Calculated properties

## hydroxylated (101) surface of α-cristobalite SiO₂, 4.9 OH nm⁻², all single silanols, reaction O-GaMe2* + O3 → O-GaMe(OOOMe)* (oxidant's insertion; following O-H* + GaMe3 → O-GaMe2* + CH4; the grafted Ga is bonded to one O and one OH of the surface), A = 1.63 nm² per surface cell
r2SCAN+rVV10 results
zero-point correction to the reaction energy (from the separated reactants to the product): 0.16 eV

## otherwise H-covered diamond(110), reaction Cl* + H* → HCl(g) (recombinative desorption) at two bonded surface atoms (C-Cl and C-H), 1.07 nm² cell
r2SCAN+rVV10 results
zero-point correction to the reaction energy (to the separated products): -0.24 eV

## hydroxylated rutile SnO₂(110) with 4.7 terminal and 4.7 bridging OH groups per nm², reaction O-H* + Sn(OtBu)4 → O-Sn(OtBu)3* + tBuOH (first ligand exchange), A = 1.29 nm² per surface cell
r2SCAN+rVV10 results
remark: sensitive to the slab's thickness
zero-point correction to the reaction energy (from the separated reactants to the separated products): 0.01 eV

## Si₀.₅Ge₀.₅(100)-p(2×2) buckled-dimer surface, no adsorbates, etch step COF2(g) → COF (on 1 Ge and 1 Si) + F (on 1 Si) (COF2 breaking its C-F bond), simulation cell of 1.22 nm²
r2SCAN+rVV10 results
remark: one random arrangement of the alloy
zero-point correction to the reaction energy (from the separated reactants to the product): 0.01 eV

## HfSiO₄ (amorphous), reaction Si-O + H2S → Si-SH + H-O of one molecule with one Si-O bond, for cleavage of one typical Si–O bond of length 1.65 Å, Si center bound to 4 O, departing O bound to 1 Si and 2 Hf, angles at O of 95° and 127° to the bond
r2SCAN+rVV10 results
remark: a learned potential made the glass; other bonds change too; the molecule splits at another bond first
zero-point correction to the reaction energy (from the free gas and the empty glass): 0.16 eV

## amorphous Si₃N₄ surface terminated with 4.3 NH₂ and 4.3 NH per nm², etch step (*N)2(*NH)SiF + HCl(g) → (*N)2SiClF···*NH2 (HCl adding across the Si-N back bond (to *NH)), reacting Si with initial Si–F 1.61 Å and Si–N 1.70, 1.78 and 1.82 Å, 1.16 nm² supercell
r2SCAN+rVV10 results
remark: its edge-sharing tetrahedra may be unusually reactive; one patch of a glass that a learned potential made; one site of one small amorphous model; other bonds change too; the surface is metastable, as it has a lower form
zero-point correction to the reaction energy (from the separated reactants to the product): 0.18 eV

## H-terminated InN(0001), reaction In(CH3)3(g) + H* → In(CH3)2* + CH4(g) (exchange with a surface group; the molecule's C atom bonds to the surface group's H atom, and the rest of the molecule stays on the surface) at a surface In atom, θ_H = 0.75 ML, cell area 1.30 nm²
r2SCAN+rVV10 results
remark: a carrier lies partly on the slab's underside; its electronic state is in doubt; other bonds change too; the product isn't quite the equation's
zero-point correction to the reaction energy (from the separated reactants to the separated products): 0.15 eV

## (0001) surface of LaF₃, ligand transfer F* + Ga(CH3)3 → CH3* + GaF(CH3)2, which hands CH3 to a top La atom (originally bonded to 9 F), surface area of 1.33 nm² per cell
r2SCAN+rVV10 results
remark: the ligand ends on another atom
zero-point correction to the reaction energy (from the separated reactants to the separated products): -0.02 eV

## Al₃O₃N (amorphous), reaction Al-O + HCl → Al-Cl + H-O of one molecule with one Al-O bond, a single 1.83 Å bond taken as typical, Al under attack has 4 Al–O and 1 Al–N bonds, leaving O bridges 3 Al with angles of 114° and 129° to the attacked bond
r2SCAN+rVV10 results
remark: a learned potential made the glass; other bonds change too; the molecule falls apart with no barrier; the attacked bond doesn't fully break
zero-point correction to the reaction energy (from the free gas and the empty glass): 0.16 eV

## bare α-Al2O3(0001), reaction SiH2(NHtBu)2 → SiH2(NHtBu)* + NHtBu* (dissociative adsorption), in-plane supercell area of 1.37 nm²
r2SCAN+rVV10 results
remark: other bonds change too
zero-point correction to the reaction energy (from the separated reactants to the product): 0.02 eV

## GaN (10-10) (clean, 1 Si in nearest like top-layer site not bonded to reaction site), reaction Ga(CH3)3(g) → Ga(CH3)2* + CH3* (dissociative adsorption; Ga(CH3)2 goes to the N atom and CH3 to the Ga atom) at two bonded surface atoms (bare Ga and bare N), A = 1.32 nm² per surface cell
r2SCAN+rVV10 results
zero-point correction to the reaction energy (from the separated reactants to the product): 0.07 eV

## AlN (amorphous), reaction Al-N + CH3OH → Al-OCH3 + H-N of one molecule with one Al-N bond, one typical site: 1.89 Å bond, attacked Al with 4 N neighbors, leaving N with 4 Al neighbors, angles to the bond 100°, 121° and 122°
r2SCAN+rVV10 results
remark: a learned potential made the glass; other bonds change too; the molecule falls apart with no barrier; the attacked bond doesn't fully break
zero-point correction to the reaction energy (from the free gas and the empty glass): 0.14 eV